Formula	Space group	System	Theory	Electronic density of states near the Fermi level (within about 0.4 eV) [states/eV per atom]
HfMoCN	P-6	at 8 GPa	GGA-PBEsol	0.308